glassy germanium-tellurium-selenium (33 at.% Ge, 61 at.% Te and 6 at.% Se) was studied in r2SCAN+rVV10 (remark: a learned potential made the glass), where its harmonic heat capacity (500 K) equals 0.231 J/(g K) and its harmonic heat capacity (600 K) equals 0.232 J/(g K).

glassy Hf₃₆.₅Si₁.₉O₃₀.₈N₃₀.₈ was studied in r2SCAN+rVV10 (remark: a learned potential made the glass), where its harmonic heat capacity (500 K) equals 0.295 J/(g K) and its harmonic heat capacity (600 K) equals 0.305 J/(g K).

Within r2SCAN, glassy tungsten-molybdenum-nitrogen (55 at.% W, 40 at.% Mo and 5 at.% N) (remark: a learned potential made the glass; some cells are partly ordered) is found to have a harmonic heat capacity (500 K) of 0.172 J/(g K) and a harmonic heat capacity (600 K) of 0.173 J/(g K).

Within r2SCAN+rVV10, glassy Si–B–N–H (23 at.% Si, 42 at.% B, 12 at.% N and 23 at.% H, 1.703 g/cm3) (remark: a learned potential made the glass) is found to have a harmonic heat capacity (500 K) of 1.36 J/(g K) and a harmonic heat capacity (600 K) of 1.48 J/(g K).

amorphous Si57Ca24Ba19 oxide was studied in r2SCAN+rVV10 (remark: a learned potential made the glass), where its harmonic heat capacity (100 K) equals 0.246 J/(g K), its harmonic heat capacity (150 K) equals 0.357 J/(g K), its harmonic heat capacity (200 K) equals 0.442 J/(g K), its harmonic heat capacity (250 K) equals 0.510 J/(g K), its harmonic heat capacity (300 K) equals 0.565 J/(g K) and its harmonic heat capacity (400 K) equals 0.645 J/(g K).

amorphous Si65Y27Al8 oxide was studied in r2SCAN+rVV10 (remark: a learned potential made the glass), where its harmonic heat capacity (100 K) equals 0.237 J/(g K), its harmonic heat capacity (150 K) equals 0.363 J/(g K), its harmonic heat capacity (200 K) equals 0.465 J/(g K), its harmonic heat capacity (250 K) equals 0.548 J/(g K), its harmonic heat capacity (300 K) equals 0.616 J/(g K) and its harmonic heat capacity (400 K) equals 0.716 J/(g K).

Within r2SCAN+rVV10, glassy silicon-oxygen (92 at.% Si and 8 at.% O, 2.261 g/cm3) (remark: a learned potential made the glass) is found to have a harmonic heat capacity (100 K) of 0.298 J/(g K), a harmonic heat capacity (150 K) of 0.466 J/(g K), a harmonic heat capacity (200 K) of 0.589 J/(g K), a harmonic heat capacity (250 K) of 0.673 J/(g K), a harmonic heat capacity (300 K) of 0.731 J/(g K) and a harmonic heat capacity (400 K) of 0.800 J/(g K).

Within r2SCAN+rVV10, glassy Hf-Ba-Si-Al-O (cation ratio Hf:Ba:Si:Al = 44:27:20:9) (remark: a learned potential made the glass) is found to have a harmonic heat capacity (100 K) of 0.151 J/(g K), a harmonic heat capacity (150 K) of 0.213 J/(g K), a harmonic heat capacity (200 K) of 0.262 J/(g K), a harmonic heat capacity (250 K) of 0.299 J/(g K), a harmonic heat capacity (300 K) of 0.328 J/(g K) and a harmonic heat capacity (400 K) of 0.366 J/(g K).

Within r2SCAN+rVV10, glassy antimony-selenium-sulfur (31 at.% Sb, 56 at.% Se and 13 at.% S) (remark: a learned potential made the glass) is found to have a harmonic heat capacity (500 K) of 0.285 J/(g K) and a harmonic heat capacity (600 K) of 0.286 J/(g K).

glassy Si-Y-B-O (cation ratio Si:Y:B = 54:40:6) was studied in r2SCAN+rVV10 (remark: a learned potential made the glass), where its harmonic heat capacity (500 K) equals 0.715 J/(g K) and its harmonic heat capacity (600 K) equals 0.753 J/(g K).

Within r2SCAN+rVV10, glassy Ta-La-O (cation ratio Ta:La = 65:35) (remark: a learned potential made the glass) is found to have a harmonic heat capacity (100 K) of 0.141 J/(g K), a harmonic heat capacity (150 K) of 0.199 J/(g K), a harmonic heat capacity (200 K) of 0.242 J/(g K), a harmonic heat capacity (250 K) of 0.275 J/(g K), a harmonic heat capacity (300 K) of 0.299 J/(g K) and a harmonic heat capacity (400 K) of 0.331 J/(g K).

amorphous Si50Al35Sr15 oxynitride with 11% N was studied in r2SCAN+rVV10 (remark: a learned potential made the glass), where its harmonic heat capacity (100 K) equals 0.238 J/(g K), its harmonic heat capacity (150 K) equals 0.373 J/(g K), its harmonic heat capacity (200 K) equals 0.487 J/(g K), its harmonic heat capacity (250 K) equals 0.582 J/(g K), its harmonic heat capacity (300 K) equals 0.660 J/(g K) and its harmonic heat capacity (400 K) equals 0.774 J/(g K).

Within r2SCAN+rVV10, glassy C:H (14 at.% H, 2.165 g/cm3) (remark: a learned potential made the glass) is found to have a harmonic heat capacity (500 K) of 1.36 J/(g K) and a harmonic heat capacity (600 K) of 1.55 J/(g K).

melt-quenched amorphous cobalt-iron-niobium-phosphorus (37 at.% Co, 30 at.% Fe, 11 at.% Nb and 22 at.% P) was studied in r2SCAN (remark: a learned potential made the glass), where its harmonic heat capacity (500 K) equals 0.432 J/(g K) and its harmonic heat capacity (600 K) equals 0.437 J/(g K).

Within r2SCAN+rVV10, glassy Ge₃Se₇ (remark: a learned potential made the glass) is found to have a harmonic heat capacity (500 K) of 0.316 J/(g K) and a harmonic heat capacity (600 K) of 0.319 J/(g K).

Within r2SCAN+rVV10, amorphous B60N30C10 at 2.279 g/cm³ (remark: a learned potential made the glass) is found to have a harmonic heat capacity (500 K) of 1.44 J/(g K) and a harmonic heat capacity (600 K) of 1.59 J/(g K).

Within r2SCAN+rVV10, glassy Si₃₉.₂B₂.₅O₁₀.₅N₄₇.₈ (remark: a learned potential made the glass) is found to have a harmonic heat capacity (500 K) of 0.969 J/(g K) and a harmonic heat capacity (600 K) of 1.04 J/(g K).

glassy In-Si-Mg-Zn-O (cation ratio In:Si:Mg:Zn = 42:30:14:14) was studied in r2SCAN+rVV10 (remark: a learned potential made the glass), where its harmonic heat capacity (500 K) equals 0.580 J/(g K) and its harmonic heat capacity (600 K) equals 0.604 J/(g K).

melt-quenched amorphous iron-boron-phosphorus (70 at.% Fe, 24 at.% B and 6 at.% P) was studied in r2SCAN (remark: a learned potential made the glass), where its harmonic heat capacity (500 K) equals 0.534 J/(g K) and its harmonic heat capacity (600 K) equals 0.545 J/(g K).

Within r2SCAN+rVV10, glassy Zn-Al-O (cation ratio Zn:Al = 67:33) (remark: a learned potential made the glass) is found to have a harmonic heat capacity (100 K) of 0.247 J/(g K), a harmonic heat capacity (150 K) of 0.357 J/(g K), a harmonic heat capacity (200 K) of 0.444 J/(g K), a harmonic heat capacity (250 K) of 0.512 J/(g K), a harmonic heat capacity (300 K) of 0.563 J/(g K) and a harmonic heat capacity (400 K) of 0.630 J/(g K).

melt-quenched amorphous cobalt-niobium-tungsten (69 at.% Co, 17 at.% Nb and 14 at.% W) was studied in r2SCAN (remark: a learned potential made the glass), where its harmonic heat capacity (100 K) equals 0.180 J/(g K), its harmonic heat capacity (150 K) equals 0.234 J/(g K), its harmonic heat capacity (200 K) equals 0.261 J/(g K), its harmonic heat capacity (250 K) equals 0.275 J/(g K), its harmonic heat capacity (300 K) equals 0.283 J/(g K) and its harmonic heat capacity (400 K) equals 0.292 J/(g K).

Within r2SCAN+rVV10, glassy indium-germanium-selenium (12 at.% In, 16 at.% Ge and 72 at.% Se) (remark: a learned potential made the glass) is found to have a harmonic heat capacity (500 K) of 0.297 J/(g K) and a harmonic heat capacity (600 K) of 0.299 J/(g K).

Within r2SCAN+rVV10, amorphous Si67H33 at 1.836 g/cm³ (remark: a learned potential made the glass; the alloy has partly unmixed) is found to have a harmonic heat capacity (100 K) of 0.331 J/(g K), a harmonic heat capacity (150 K) of 0.512 J/(g K), a harmonic heat capacity (200 K) of 0.662 J/(g K), a harmonic heat capacity (250 K) of 0.776 J/(g K), a harmonic heat capacity (300 K) of 0.860 J/(g K) and a harmonic heat capacity (400 K) of 0.970 J/(g K).

amorphous Zr67W21Si12 was studied in r2SCAN (remark: a learned potential made the glass), where its harmonic heat capacity (100 K) equals 0.164 J/(g K), its harmonic heat capacity (150 K) equals 0.199 J/(g K), its harmonic heat capacity (200 K) equals 0.215 J/(g K), its harmonic heat capacity (250 K) equals 0.224 J/(g K), its harmonic heat capacity (300 K) equals 0.229 J/(g K) and its harmonic heat capacity (400 K) equals 0.234 J/(g K).